{"formula": "a-InGaZnO4", "case": "Ga atom (bonded to 4 O; 3.21 Å from the defect) at interstitial H (charge -1; as H on metal; nearest metals In at 1.8 Å, In at 1.9 Å, Ga at 3.1 Å, Ga at 3.2 Å and Zn at 3.4 Å)", "xc": "r2SCAN", "remark": "such values missed their lab check; a learned potential made the glass; usually not the lowest form at this charge; includes a lasting rearrangement of the glass", "quadrupole coupling C_Q of ⁷¹Ga [MHz]": 13.1, "field-gradient asymmetry η": 0.36}
{"formula": "C at the Σ7 (21-30)[0001] symmetric tilt grain boundary in hcp Ru", "case": "one solute atom per 0.61 nm²", "xc": "r2SCAN", "remark": "this method missed its lab check", "segregation energy from an interstitial site in bulk Ru (negative if bound) (most stable site) [eV]": -1.30}
{"formula": "MgO", "sg": "Fm-3m", "case": "interstitial Cu, charge +1, no free-carrier scattering, 1e20 defects/cm³", "xc": "PBEsol (partly with r2SCAN force constants) + T-matrix and Boltzmann transport", "remark": "the same calculation in r2SCAN missed its lab check on dopants that give free carriers; the defect's scattering is probably a little low; may not be converged in the phonon mesh; rough, as an atom is too loosely held to be harmonic", "lattice thermal conductivity at 300 K (with only the defect's force-constant change, as if it had no mass) [W/(m K)]": 33.5}
{"formula": "reaction Al(Me-amd)* → Al* + Me-amd* on Rh(111)", "case": "Me-amd: N,N'-dimethylacetamidinate", "xc": "harmonic transition-state theory on rev-vdW-DF2", "remark": "this method missed its lab check on barriers", "log10 of the forward rate constant in s⁻¹ (200 °C)": 2.6, "log10 of the forward rate constant in s⁻¹ (300 °C)": 3.9, "log10 of the forward rate constant in s⁻¹ (400 °C)": 4.9, "log10 of the backward rate constant in s⁻¹ (300 °C, per site at unit coverages)": 10.2}
{"formula": "elementary step Mo(CH3)F4* + H* → MoF4* + CH4* on Mo(110)", "xc": "harmonic transition-state theory on optB88-vdW//rev-vdW-DF2", "remark": "the same calculation in rev-vdW-DF2 missed its lab check on barriers; only an estimate, as no saddle converged", "log10 of the forward rate constant in s⁻¹ (200 °C, per site at unit coverages)": 1.0, "log10 of the forward rate constant in s⁻¹ (300 °C, per site at unit coverages)": 3.2, "log10 of the forward rate constant in s⁻¹ (400 °C, per site at unit coverages)": 4.8, "log10 of the backward rate constant in s⁻¹ (300 °C, per site at unit coverages)": -0.8}
{"formula": "HfO2 in the tetragonal P42/nmc phase with 6.25% silicon substitution on the cation sublattice", "case": "clamped to the polar phase's (111) plane at -1% biaxial strain, in its own lowest orientation, one quasi-random Hf30Si2O64 cell", "xc": "LDA", "remark": "the same calculation in r2SCAN+rVV10 missed its lab check; the tetragonal cell is distorted, and is tetragonal only on average; linear only in small fields; functionals disagree widely", "mean static permittivity (at fixed strain)": 48.1, "static permittivity normal to the film (at fixed strain, with its fourfold axis at about 55° to the film's normal)": 76.3, "lowest principal static permittivity (at fixed strain)": 19.6, "middle principal static permittivity (at fixed strain)": 36.2, "highest principal static permittivity (at fixed strain)": 88.6}
{"formula": "amorphous TiO2 with 4.1 OH per nm²", "case": "reaction O-H* + Ru(tmm)(CO)3 → O-Ru(CO)3(tmm·H)* (Ru(tmm)(CO)3 = tricarbonyl(trimethylenemethane)ruthenium) at a full inhibitor layer of acetylacetone (enol) (bound by Hacac + OH* → C5H7O2* + H2O; 2.0 per nm²), less one molecule per cell,, 1.46 nm² cell, gas at 10 Pa", "xc": "transition-state theory on HSE06-D3(BJ)//r2SCAN+rVV10", "remark": "not checked against measurements; one patch of a glass that a learned potential made; with estimated vibrations", "Arrhenius activation energy of the reaction from the adsorbed state (250 °C) [eV]": 1.03, "log10 of the rate constant of the reaction from the adsorbed state in s⁻¹ (250 °C)": 2.8, "log10 of the reverse rate constant in s⁻¹ (250 °C)": 6.1, "log10 of the forward rate per site in s⁻¹, ignoring the reverse reaction (250 °C)": -3.2}
{"formula": "Cl-terminated Ge(111)", "case": "reaction GeH4(g) + Cl* → H* + GeH3Cl(g) (exchange with a surface group; the two bonds swap partners) at a surface Ge atom, 1.25 nm² cell", "xc": "r2SCAN+rVV10", "remark": "not checked against measurements", "activation barrier (from the adsorbed state) [eV]": 1.79, "transition-state energy (relative to the separated reactants) [eV]": 1.65, "reverse barrier (from the adsorbed products) [eV]": 1.89, "overall barrier (largest rise from any state to a later one, desorption included) [eV]": 1.79}
{"formula": "Si3N4 (amorphous, surface NH2: 4.3 nm⁻², surface NH: 4.3 nm⁻²)", "case": "band of the N-H stretch of weakly hydrogen-bonded NH bonded to two Si (one mode per cell), 1.2 nm² cell", "xc": "r2SCAN+rVV10", "remark": "not checked against measurements; one small patch, and a learned potential made the glass", "infrared intensity (per cell, field normal to the surface) [km/mol]": 20}
{"formula": "gaseous Si(iPr)Cl3⁻", "case": "doublet, anion of: trichloro(isopropyl)silane", "xc": "ωB97X-D3(BJ)", "zero-point energy [eV]": 2.679}
{"formula": "dissociative electron capture by SiH(NiPr2) in the gas phase giving SiH + NiPr2⁻", "xc": "PBE0-D3(BJ)//ωB97X-D3(BJ)", "remark": "not checked against measurements", "thermochemical threshold energy at 0 K [eV]": 3.26}
{"formula": "Cl atom loss from gaseous GeCl3I to form GeCl2I", "xc": "ωB97M-V//ωB97X-D3(BJ)", "remark": "not checked against measurements", "bond dissociation energy at 0 K [eV]": 3.66}
{"formula": "gaseous Fe(dmae)3", "case": "dmae: 2-dimethylaminoethoxo", "xc": "PBE0-D3(BJ)", "shortest Fe-O distance (centre to ligand) [Å]": 1.836, "longest Fe-O distance (centre to ligand) [Å]": 1.879, "shortest Fe-N distance (centre to ligand) [Å]": 2.238, "longest Fe-N distance (centre to ligand) [Å]": 3.837, "intrinsic atomic orbital charge on the central Fe [e]": 1.71, "Bader charge on the central Fe [e]": 1.80}
{"formula": "free-standing (112) slab of tetragonal (P42/nmc) HfO2 with 8 cation layers", "case": "indexed on a 3.6 × 3.6 × 5.2 Å cell, 1×2 cell, bare", "xc": "LDA on r2SCAN+rVV10 geometries", "remark": "not checked against measurements; it may have no barrier to the lower form; only metastable", "surface energy (mean of both faces) [J/m²]": 1.93, "energy relative to the bulk monoclinic (P21/c) phase [meV per cation]": 662.4, "magnitude of the difference between its faces' vacuum levels [eV]": 0.00}
{"formula": "amorphous In-Ga-Zn oxide (In:Ga:Zn = 5:1:3)", "case": "O atom (neighbours Ga at 1.83 Å (which has 5 O), In at 2.10 Å (5 O), In at 2.16 Å (4 O); 3.34 Å from the defect) at an O vacancy (charge 0; the missing O was bonded to 3 In and 1 Zn; nearest metals In at 1.7 Å, In at 1.8 Å, In at 2.7 Å, Zn at 2.7 Å and In at 3.6 Å), 1 eV broadening, energy scale calibrated to ZnO's measured peak", "xc": "r2SCAN with half a core hole", "remark": "not checked against measurements; a learned potential made the glass", "peak cross-section of the O K-edge absorption (1st of 3 peaks) [Mb]": 0.94, "peak cross-section of the O K-edge absorption (2nd of 3 peaks) [Mb]": 1.11, "peak cross-section of the O K-edge absorption (3rd of 3 peaks) [Mb]": 0.43}
{"formula": "Si(100)-(2×1):H with one H on each dimer atom", "case": "etch step (*Si)2(*SiH)SiF + HF(g) → (*Si)2SiF2 + *SiH2 (HF breaking the Si-Si dimer bond; biaxially strained by -2%), 1.14 nm² cell", "xc": "rev-vdW-DF2//r2SCAN+rVV10", "remark": "not checked against measurements", "adsorption energy before reaction (negative if bound) [eV]": -0.33, "reaction energy (from the separated reactants to the product) [eV]": -1.36}
{"formula": "Lu- and Nb-codoped o-ZrO2 (Pca2₁), Lu at 12.5% and Nb at 12.5% of the cation sublattice", "case": "stress-free, one quasi-random Zr24Lu4Nb4O64 cell, uniform polarization reversal through the tetragonal structure", "xc": "r2SCAN", "remark": "the same calculation in r2SCAN+rVV10 missed its lab check; real films switch at far lower fields", "intrinsic coercive field from the path's steepest slope (forward) [MV/cm]": 7.1, "intrinsic coercive field from the path's steepest slope (backward) [MV/cm]": 8.5}
{"formula": "isolated Ti adatom on an unsupported SnO monolayer", "xc": "dielectric-dependent range-separated hybrid r2SCAN", "remark": "the defect holds the carrier little better than the perfect sheet does; the electrons may not be bound; the same atoms are lower as another defect; an unsure charge correction; such values missed their lab check", "transition level above valence band (0/-2) [eV]": 5.00, "transition level below conduction band (0/-2) [eV]": 0.62, "transition level relative to the vacuum level (0/-2) [eV]": -2.05}
{"formula": "RuCp2 adsorbed on hydroxylated wurtzite ZnO(10-10), with 3.0 terminal OH, 3.0 bridging OH and 3.0 H2O per nm²", "case": "coverage 0.75 per nm², intact", "xc": "HSE06-D3//r2SCAN+rVV10", "remark": "not checked against measurements", "adsorption energy (negative if bound) [eV]": -0.72}
{"formula": "tetragonal (P4mm) KNbO3(001) sandwiched between short-circuited Pd(001) electrodes", "case": "17 cation planes thick, ending in KO, fcc Pd strained to fit the film, abrupt single-domain model, planes counted from the interface that the polarization points away from", "xc": "r2SCAN+rVV10", "remark": "not checked against measurements", "density of states at the Fermi level in cation plane 7 [per eV per cation]": 3.3e-06, "density of states at the Fermi level in cation plane 8 [per eV per cation]": 4.7e-05, "density of states at the Fermi level in cation plane 9 [per eV per cation]": 3.3e-07, "density of states at the Fermi level in cation plane 10 [per eV per cation]": 4.6e-05, "density of states at the Fermi level in cation plane 11 [per eV per cation]": 6.1e-07, "density of states at the Fermi level in cation plane 12 [per eV per cation]": 0.00040}
{"formula": "GaP(001)-2×2:H", "case": "reaction H* → H(g) (desorption of a radical) at a surface P atom, one H on each dimer, 1.18 nm² cell", "xc": "r2SCAN+rVV10", "remark": "not checked against measurements", "desorption energy [eV]": 3.41}
{"formula": "gaseous AsH2(NEtMe)", "case": "name: (ethylmethylamino)arsine", "xc": "ωB97M-V//ωB97X-D3(BJ)", "remark": "not checked against measurements; the ion is at best metastable", "adiabatic ionization energy [eV]": 7.65, "adiabatic electron affinity [eV]": -0.69, "anion vertical detachment energy [eV]": 0.84}
{"formula": "short-circuited thin-film capacitor of (001)-oriented P4mm PbTiO3 contacted by the IrO2 planes of two SrIrO3(001) electrodes", "case": "17 cation planes thick, ending in PbO, cubic perovskite SrIrO3 strained to fit the film, abrupt single-domain model", "xc": "r2SCAN+rVV10", "remark": "the same calculation in HSE06 missed its lab check; a band edge is near the Fermi level in r2SCAN+rVV10, so carriers may spill into the film", "electron barrier (interface that the polarization points away from) [eV]": 1.25, "electron barrier (interface that the polarization points toward) [eV]": 0.15, "hole barrier (interface that the polarization points away from) [eV]": 0.75, "hole barrier (interface that the polarization points toward) [eV]": 1.85}
{"formula": "F_ad on Ir(111)", "xc": "r2SCAN+rVV10//rev-vdW-DF2", "remark": "the same calculation in rev-vdW-DF2 missed its lab check", "adsorption energy (negative if bound) [eV]": -3.52, "formation energy (against HF(g) and H2(g)) [eV]": 0.16}